r2SCAN+rVV10 run on otherwise hydrogen-terminated Si(001) 2x1 surface whose outermost substrate layer is Ge, reaction AsHC(CH3)3* → AsH2* + CH2C(CH3)2(g) (β-hydride elimination; the group's β H atom goes to the As atom that bore the alkyl) at the two atoms of one dimer (Ge-AsHC(CH3)3 and Ge-H), slab model with a 2.36 nm² lateral cell (remark: a structure isn't fully relaxed) finished: TS distance between the H and As atoms that become bonded = 1.97 Å, TS bond length of the C–H bond that is cleaved = 1.21 Å, TS bond length of the shorter of the two As–C bonds that are cleaved = 2.95 Å, R(As-C) in the transition-state geometry, longer of the two bonds broken = 3.03 Å, minimum possible magnitude of the imaginary frequency at the saddle point = 119 1/cm